First-principles data

Calculations on amorphous Ge32Se25Te24S19 with r2SCAN+rVV10 (remark: a learned potential made the glass; its conductivities tend to be high) yield a κ_min (Cahill-Pohl, 300 K) of 0.27 W/(m·K), a Cahill–Pohl κ_min in the high-temperature limit of 0.27 W/(m·K), a longitudinal elastic wave speed of 2.30 km/s and a shear wave velocity of 1.28 km/s. Calculations on amorphous Si35In12Te53 with r2SCAN+rVV10 (remark: a learned potential made the glass; its conductivities tend to be high) yield a κ_min (Cahill-Pohl, 300 K) of 0.29 W/(m·K), a Cahill–Pohl κ_min in the high-temperature limit of 0.29 W/(m·K), a longitudinal elastic wave speed of 2.59 km/s and a shear wave velocity of 1.43 km/s. With r2SCAN+rVV10, we obtain for glassy Si–H (95 at.% Si and 5 at.% H, 2.243 g/cm3) (remark: a learned potential made the glass) a κ_min (Cahill-Pohl, 300 K) of 1.0 W/(m·K), a Cahill–Pohl κ_min in the high-temperature limit of 1.3 W/(m·K), a longitudinal elastic wave speed of 7.59 km/s and a shear wave velocity of 4.44 km/s. With r2SCAN+rVV10, we obtain for amorphous La39Ti37Si24 oxide (remark: a learned potential made the glass) a κ_min (Cahill-Pohl, 300 K) of 0.92 W/(m·K), a Cahill–Pohl κ_min in the high-temperature limit of 1.0 W/(m·K), a longitudinal elastic wave speed of 5.20 km/s and a shear wave velocity of 2.70 km/s. Calculations on glassy Al₀.₇₇Ti₀.₂₃O₁.₆₁₅ with r2SCAN+rVV10 (remark: a learned potential made the glass) yield a κ_min (Cahill-Pohl, 300 K) of 1.4 W/(m·K), a Cahill–Pohl κ_min in the high-temperature limit of 1.8 W/(m·K), a longitudinal elastic wave speed of 7.69 km/s and a shear wave velocity of 4.16 km/s. With r2SCAN+rVV10, we obtain for glassy As₀.₂₄Sb₀.₀₇Se₀.₆₉ (remark: a learned potential made the glass; its conductivities tend to be high) a κ_min (Cahill-Pohl, 300 K) of 0.25 W/(m·K), a Cahill–Pohl κ_min in the high-temperature limit of 0.25 W/(m·K), a longitudinal elastic wave speed of 2.12 km/s and a shear wave velocity of 1.13 km/s. Calculations on glassy Hf₀.₈₅La₀.₁₅O₁.₉₂₅ with r2SCAN+rVV10 (remark: a learned potential made the glass) yield a κ_min (Cahill-Pohl, 300 K) of 0.88 W/(m·K), a Cahill–Pohl κ_min in the high-temperature limit of 0.97 W/(m·K), a longitudinal elastic wave speed of 4.64 km/s and a shear wave velocity of 2.46 km/s. Calculations on glassy Hf₀.₃₆Sc₀.₂₆Zr₀.₂₃Al₀.₁₅O₁.₇₉₅ with r2SCAN+rVV10 (remark: a learned potential made the glass) yield a κ_min (Cahill-Pohl, 300 K) of 1.1 W/(m·K), a Cahill–Pohl κ_min in the high-temperature limit of 1.2 W/(m·K), a longitudinal elastic wave speed of 5.61 km/s and a shear wave velocity of 2.94 km/s.